First-principles data

Q: What does r²SCAN give for Sc<sub>3</sub>IrGa<sub>5</sub> (P-62m)?
A: The CIE L* is 78, the colour parameter a* is -4, the yellowness (b*) is 3 and the chroma in the CIE L*a*b* colour space is 5.

Q: What does r²SCAN give for Ag<sub>2</sub>Zn<sub>4</sub>Ga<sub>5</sub> (C2/m)?
A: The CIE L* is 92, the colour parameter a* is 0.00, the yellowness (b*) is 0.00 and the chroma in the CIE L*a*b* colour space is 0.00.

Q: What does r²SCAN give for Ba<sub>2</sub>LaAg<sub>6</sub> (P6/mmm)?
A: The CIE L* is 80, the colour parameter a* is -3, the yellowness (b*) is 7 and the chroma in the CIE L*a*b* colour space is 8.

Q: What does r²SCAN give for PtInSn (F-43m)?
A: The CIE L* is 75, the colour parameter a* is -1, the yellowness (b*) is -7 and the chroma in the CIE L*a*b* colour space is 7.